We ran PBEsol on HSE06 geometries on H in an interstitial position ($\mathrm{H_{i}}$) in 4H-SiC (P6$_3$mc) (4H phase, 0 charge state, spin-1/2 state, near-C_3v geometry) (remark: this charge is never the stable one) and found that its net spin on all the C atoms is 0.38 electrons, its net spin on all the H atoms is 0.42 electrons and its net spin on all the Si atoms is 0.21 electrons.
We ran r²SCAN on a N–N defect pair ($\mathrm{N_{O}}$–$\mathrm{N_{O}}$) in β-Ga$_2$O$_3$ (C2/m) (defect charge +2, O site with CN = 3, host d(O–Ga) = 1.84–1.94 Å) and found that its Bader charge of O (mean over 2 atoms 3.6 Å from the defect's centre) is -1.30 e.